First-principles data

Q: What does PBE0+SOC give for Pb2CdSnTe4 (space group R3m)?
A: The mean atomic volume is 32.2 Å3/atom.

Q: What does PET-OMat-S+D3(BJ) (machine-learned potential) give for GaPSiSe (space group P3m1)?
A: The mean atomic volume is 21.7 Å3/atom.

Task: estimate the r2SCAN result for Pb2AlNbO6 (space group P4/mmm).
Answer: mean atomic volume 12.2 Å3/atom

Task: estimate the PET-MAD-S 1.6 (machine-learned potential) result for IrCdLiH6 (space group F-43m).
Answer: mean atomic volume 8.5 Å3/atom

Task: estimate the PET-OMat-S (machine-learned potential) result for GaMn2Ta (space group P4/mmm).
Answer: mean atomic volume 13.6 Å3/atom

Q: What does PBEsol give for CdZnCa2Si2 (space group C2/m)?
A: The mean atomic volume is 21.5 Å3/atom.

Q: What does HSE06 give for RbPCl6 (space group C2/m)?
A: The mean atomic volume is 30.9 Å3/atom.

Q: What does SCAN+rVV10 give for Ga2Al2N3P (space group Cm)?
A: The mean atomic volume is 12.8 Å3/atom.